Formula	Space group	Method	net magnetic moment μ [μ_B/atom]
Mn₃Ru₃BAs₂	P6̄2m, no. 189	DFT-r2SCAN	1.39
rhombohedral HgTiO₃	R3c, no. 161	DFT (LDA)	0.00